Computed values

Formula	Symmetry	System	Theory	Remark	Result
Mo₃Se₅Te₃W	Pm	Vac_Se⁰ center (site 3 of 5), 24-atom cell	r2SCAN+rVV10	-	average nearest-neighbor outward relaxation at the defect site -0.053 Å; maximum atomic displacement in the host lattice 0.071 Å
AsTeY	P4/nmm	Y_Te⁰ center, 48-atom cell	DFT (r2SCAN)	doubtful: the result may have an error that comes from the set-up or the analysis	average nearest-neighbor outward relaxation at the defect site 0.106 Å
As₂Sb₂TiZr₃	P3m1	Ti_As⁰ center (next to 3 Ti and 3 Zr), 32-atom cell	DFT (r2SCAN)	-	average nearest-neighbor outward relaxation at the defect site -0.007 Å; maximum atomic displacement in the host lattice 0.276 Å
CrPt₂	Fmmm	Vac_Pt⁰ center, 36-atom cell	DFT (r2SCAN)	-	average nearest-neighbor outward relaxation at the defect site -0.033 Å; maximum atomic displacement in the host lattice 0.052 Å
TaW₄	I4/m	Vac_W⁰ center, 25-atom cell	DFT (r2SCAN)	-	average nearest-neighbor outward relaxation at the defect site -0.044 Å; maximum atomic displacement in the host lattice 0.079 Å
Cl₆LiNa₂Tl	R3	Vac_Na⁰ center (site 1 of 2), 40-atom cell	DFT (r2SCAN)	-	average nearest-neighbor outward relaxation at the defect site 0.020 Å; maximum atomic displacement in the host lattice 0.093 Å
Cl₅Cs₃Mn	I4/mcm	Vac_Cl⁰ center (next to 6 Cs), 36-atom cell	DFT (r2SCAN)	-	average nearest-neighbor outward relaxation at the defect site 0.128 Å; maximum atomic displacement in the host lattice 0.182 Å
Cd₃Se₃TeZn	Pm	Zn_Cd⁰ center (site 1 of 3), 32-atom cell	hybrid DFT (HSE06)	-	average nearest-neighbor outward relaxation at the defect site -0.149 Å; maximum atomic displacement in the host lattice 0.151 Å
MgPd₄ScSn₂	R-3m	Mg_Sc⁰ center, 32-atom cell	DFT (r2SCAN)	-	average nearest-neighbor outward relaxation at the defect site 0.002 Å; maximum atomic displacement in the host lattice 0.035 Å
Hf6ZrNbN8	Cm	neutral Zr-on-Hf antisite (site 2 of 6), 48-atom cell	DFT (r2SCAN)	-	average nearest-neighbor outward relaxation at the defect site 0.041 Å; maximum atomic displacement in the host lattice 0.043 Å
BaCuSr₂	R3m	Vac_Cu⁰ center, 28-atom cell	DFT (r2SCAN)	-	average nearest-neighbor outward relaxation at the defect site 0.040 Å; maximum atomic displacement in the host lattice 0.044 Å
AuBa₂Si	R3m	Si_Au⁰ center, 28-atom cell	DFT (r2SCAN)	-	average nearest-neighbor outward relaxation at the defect site -0.089 Å; maximum atomic displacement in the host lattice 0.096 Å
Au₂Cu₄Pt	I4/mmm	Cu_Au⁰ center, 28-atom cell	DFT (r2SCAN)	-	average nearest-neighbor outward relaxation at the defect site -0.068 Å; maximum atomic displacement in the host lattice 0.077 Å
CrPdPtRh	Pm	Pd_Pt⁰ center, 32-atom cell	DFT (r2SCAN)	-	average nearest-neighbor outward relaxation at the defect site 0.001 Å; maximum atomic displacement in the host lattice 0.016 Å
Au₃Ca₂Y	Cmmm	Vac_Ca⁰ center, 24-atom cell	DFT (r2SCAN)	doubtful: the result may have an error that comes from the set-up or the analysis	average nearest-neighbor outward relaxation at the defect site 0.033 Å
AlHf₂N MAX phase	-	Al_Hf⁰ center, 32-atom cell	DFT (r2SCAN)	-	average nearest-neighbor outward relaxation at the defect site -0.086 Å; maximum atomic displacement in the host lattice 0.095 Å
AlGa₃N₆Sc₂	P2/m	Vac_Sc⁰ center, 24-atom cell	DFT (r2SCAN)	-	average nearest-neighbor outward relaxation at the defect site 0.050 Å; maximum atomic displacement in the host lattice 0.150 Å
AlCoTi₂	I4/mmm	Vac_Al⁰ center, 32-atom cell	DFT (r2SCAN)	doubtful	average nearest-neighbor outward relaxation at the defect site -0.007 Å; maximum atomic displacement in the host lattice 0.102 Å
Ga₅InP₆	P-4m2	Ga_P⁰ center (site 2 of 3), 24-atom cell	DFT (r2SCAN)	-	average nearest-neighbor outward relaxation at the defect site 0.073 Å; maximum atomic displacement in the host lattice 0.123 Å
Ni2ZnAl2	P-3m1	neutral Al vacancy, 30-atom cell	DFT (r2SCAN)	-	average nearest-neighbor outward relaxation at the defect site -0.015 Å; maximum atomic displacement in the host lattice 0.075 Å
InN₆Sc₂Y₃	P4mm	Sc_Y⁰ center (site 1 of 3), 48-atom cell	DFT (r2SCAN)	-	average nearest-neighbor outward relaxation at the defect site -0.063 Å; maximum atomic displacement in the host lattice 0.103 Å
Al₃Ni₂Ru	P-3m1	Vac_Al⁰ center (next to 5 Ni and 3 Ru), 36-atom cell	DFT (r2SCAN)	-	average nearest-neighbor outward relaxation at the defect site -0.034 Å; maximum atomic displacement in the host lattice 0.099 Å
Ir₄La₂P₃Ti	P-4m2	Ti_Ir⁰ center (site 3 of 3), 30-atom cell	DFT (r2SCAN)	-	average nearest-neighbor outward relaxation at the defect site -0.014 Å; maximum atomic displacement in the host lattice 0.122 Å
AlMgZn	P31m	Al_Zn⁰ center (next to 3 Al and 6 Mg), 27-atom cell	DFT (r2SCAN)	-	average nearest-neighbor outward relaxation at the defect site 0.048 Å; maximum atomic displacement in the host lattice 0.059 Å
HfPTi	P31m	Vac_P⁰ center (next to 3 Hf and 6 Ti), 27-atom cell	DFT (r2SCAN)	-	average nearest-neighbor outward relaxation at the defect site -0.071 Å; maximum atomic displacement in the host lattice 0.158 Å
Mg2Rh3Si	Cmmm	neutral Si-on-Mg antisite (next to 2 Mg, 8 Rh and 4 Si), 36-atom cell	DFT (r2SCAN)	-	average nearest-neighbor outward relaxation at the defect site -0.028 Å; maximum atomic displacement in the host lattice 0.101 Å
Ga₃PtZr₂	P6₃/mmc	Vac_Zr⁰ center, 36-atom cell	DFT (r2SCAN)	-	average nearest-neighbor outward relaxation at the defect site -0.013 Å; maximum atomic displacement in the host lattice 0.205 Å
TaNi6Ga	P-6m2	neutral Ni vacancy (site 1 of 2), 24-atom cell	DFT (r2SCAN)	-	average nearest-neighbor outward relaxation at the defect site -0.024 Å; maximum atomic displacement in the host lattice 0.092 Å
FeNi₂Pt₃	Cmmm	Ni_Fe⁰ center, 36-atom cell	DFT (r2SCAN)	-	average nearest-neighbor outward relaxation at the defect site -0.006 Å; maximum atomic displacement in the host lattice 0.071 Å
Br₆CaIn₂Pb	R3	Vac_Br⁰ center (site 1 of 2), 30-atom cell	DFT (r2SCAN)	-	average nearest-neighbor outward relaxation at the defect site -0.142 Å; maximum atomic displacement in the host lattice 0.557 Å
GePd₃Y₄	Pmm2	Vac_Y⁰ center (next to 1 Ge and 6 Pd), 32-atom cell	DFT (r2SCAN)	-	average nearest-neighbor outward relaxation at the defect site 0.038 Å; maximum atomic displacement in the host lattice 0.128 Å
Pb4CdSTe4	C2/m	neutral Pb vacancy (next to 6 Te), 30-atom cell	DFT (r2SCAN)	-	average nearest-neighbor outward relaxation at the defect site 0.006 Å; maximum atomic displacement in the host lattice 0.179 Å